Calculated properties

Calculations on In$_{2}$B$_{3}$P$_{5}$ (No. 44) with DFT-PBEsol yield a density of states within about 0.2 eV of the Fermi energy of 0.038 states/eV per atom.
With DFT-PBEsol, we obtain for Sn$_{2}$GeSi$_{3}$N$_{8}$ (No. 6) ((001) plane strained biaxially by -1%) a length of lattice vector a of 7.907 Å, a lattice constant b of 3.062 Å, a unit cell dimension c of 8.025 Å, a ρ of 4.868 g/cc, a ⟨d$_{NN}$⟩ of 1.787 Å and a shortest Sn–X distance (X in the first shell) of 1.961 Å.
Calculations on MgZnO$_{2}$ (No. 160) (at 0.5 GPa) with DFT-PBEsol yield a lowest zone-center optical phonon frequency (negative if imaginary) of 116.4 cm-1 and a relative permittivity ε$_{r}$ (electronic contribution, averaged over directions) of 3.858.
Calculations on barium hydride fluoride (No. 216) with GW (G0W0@PBE) yield a theoretical E$_{gap}$ of 6.36 eV.